According to a mean-field microkinetic model on rev-vdW-DF2 (worse than guessing on published processes), thermal ALD of TiSi2 on Si-terminated C49-TiSi2(021) (axes a < c < b) from Ti(N(CH3)2)3Cp, then SiH2Cl2 (doses: 10 Pa for 2 s then 100 Pa for 10 s, with 5 s purges) (remark: this model missed its lab check; the model has no sink for the precursor's carbon, so any that stays limits growth; some by-products' volatility is assumed; no growth of TiSi2, with solid SiC favoured; that may be false, as this functional puts deposition too far uphill; not yet steady) has a net areal density of Si atoms added per cycle at 300 °C of 0.00 atoms/nm² and a net areal density of Ti atoms added per cycle at 300 °C of 0.00 atoms/nm².